{"formula": "Hf4BiAsP2", "sg": "P-6m2", "xc": "r2SCAN", "bulk elastic modulus [GPa]": 132}
{"formula": "Ca3 Se8 Y5", "sg": "R3̄m, rhombohedral", "xc": "r2SCAN", "DOS at the Fermi level [per eV per atom]": 0.33}
{"formula": "La1 Mg1 Pt1", "sg": "Pnma, orthorhombic", "xc": "r2SCAN", "nearest-neighbour bond length d(Mg–Pt) [Å]": 2.81, "nearest-neighbour bond length d(La–Pt) [Å]": 3.08}
{"formula": "Ag2 O3 Se1", "sg": "P2₁/c, monoclinic", "xc": "r2SCAN", "m_h* (3° from a) [m₀]": 2.2, "hole effective mass along the b axis [m₀]": 4.9, "m_h* (3° from c*) [m₀]": 8.5}